Computed values

optB88-vdW//r2SCAN+rVV10 predicts that the reaction O-H* + RuCpEt(CO)2 → O-Ru(C5H5)(CO)2* + C2H6 (RuCpEt(CO)2 = dicarbonyl(cyclopentadienyl)(ethyl)ruthenium) at a full inhibitor layer of (dimethylamino)trimethylsilane (bound by SiMe3(NMe2) + H* → SiC3H9* + C2H7N; 2.8 per nm²), less one molecule per cell, on non-crystalline SiO2 with 4.1 surface OH groups per square nanometer (1.45 nm² supercell) (remark: not checked against measurements; a spectator ligand has slipped on or left its metal; one patch of a glass that a learned potential made; the slab has a lower form) has a ΔE‡ relative to the separated reactants of 1.76 eV, an energy barrier with respect to the adsorbed state of 2.71 eV and an ETS(inhibited) − ETS(uninhibited), each at its best site of 1.92 eV.
PBEsol + dilute-defect thermodynamics with r2SCAN vibrations gives an Al_{i} center in Zr4Al3 (P6/mmm) (Al-Zr dumbbell on the Zr site, approximately along ⟨120⟩) (remark: not checked against measurements) a log₁₀ of the thermal-equilibrium defect concentration per lattice site at 400 °C at exact stoichiometry of -27.8, a log10 ceq (per lattice site) at 400 °C, Al-rich by 0.2 at.% of -23.8 and a log10 ceq (per lattice site) at 400 °C, Zr-rich by 0.2 at.% of -31.7.
r²SCAN predicts that the W-P pair (W on Cu's site and P on Cu's site) in Cu (Fm-3m) (108-site supercell) (remark: this method missed its lab check on indium's pairs in Cu and Ag) has a binding energy Eb in the most energetically favorable arrangement identified (positive values indicate attraction) of 0.377 eV.
r2SCAN+rVV10//rev-vdW-DF2 gives the surface reaction CH2NH_ads → CH2_ads + NH_ads over Mo(110) (remark: the same calculation in rev-vdW-DF2 missed its lab check) a transition-state energy relative to the adsorbed reactant of 0.76 eV and a transition-state energy referenced to the vapor-phase reactant of -2.16 eV.
HSE06 on r2SCAN geometries gives a Zn atom (neighbours O at 1.87 and 1.90 Å; nearest metal Zn at 2.90 Å; 1.74 Å from the defect) with the most spin in its sphere at an O vacancy (charge +1; the missing O was bonded to 1 Ga and 3 Zn; nearest metals Zn at 1.7 Å, Zn at 2.0 Å, Zn at 2.6 Å, Ga at 2.7 Å and Ga at 3.4 Å) in amorphous In-Ga-Zn oxide (In:Ga:Zn = 1:3:6) (remark: a learned potential made the glass; this form is never the stable one in HSE06) a s-projected atomic spin population (PAW sphere) of 0.114 electrons, a np↑ − np↓ within the atomic PAW sphere of 0.072 electrons and an atomic d spin population ρd within the PAW radius of 0.001 electrons.
PBE0-D3(BJ)//ωB97X-D3(BJ) predicts that the gas-phase ion-pair formation e⁻ + Hdmae → (CH3)2NCH2CH2⁺ (rearranged) + OH⁻ + e⁻ (parent molecule: 2-dimethylaminoethanol) (remark: not checked against measurements) has a thermodynamic threshold energy at 0 K of 7.10 eV.
ωB97M-V/SMD//B3LYP-D4 gives HF-induced splitting of Ti(OH)3-OTi(OH)3 (TiO2 model cluster) at its Ti–O bond with H3O⁺ as co-reactant under aqueous conditions (1 M pre-complexed etchant, +3 explicit H2O, new metal-ligand bond forms first) (remark: this method missed its lab check; includes the metal's uptake of water; the metal may hold too few waters; forms with a further bridge, which can be much lower, were left out) a relative electronic energy of the pre-reactive complex (separated reactants set to zero) of -120.1 kJ mol⁻¹, an electronic energy of TS1 (Ti–F bond formation and H transfer) relative to the separated reactants of -108.3 kJ mol⁻¹, a ΔEel(INT1, bond intact, new non-aqua ligand on the metal) vs. separated reactants of -159.6 kJ mol⁻¹, an electronic energy of TS2 (H transfer) relative to the separated reactants of -113.2 kJ mol⁻¹, an electronic energy of the second intermediate (bond intact, new non-water ligand on the metal) relative to separated reactants of -128.6 kJ mol⁻¹ and a TS3 electronic energy (Ti-O bond breaks, vs. free reactants) of -101.1 kJ mol⁻¹.
r2SCAN+rVV10 gives perovskite BaTiO3 with 2 Y for Ba and 1 Ba vacancy in 8 formula units (lowest arrangement found, stress-free, space group P4mm, pseudocubic axes a ≤ b ≤ c) (remark: this method missed its lab check; functionals give different forms of the perovskite cell; the cell is polar, so this may be a frozen ferroelectric's response) a soft-mode frequency (E ∥ a) of 192 cm-1, a frequency of the soft mode polarized along b of 192 cm-1, a soft-mode frequency along the c axis of 176 cm-1, a soft-mode fraction of the ionic dielectric constant along a of 0.29, a relative contribution of the soft mode to the lattice dielectric constant along b of 0.29 and a Δε_soft/ε_ion along c of 0.22.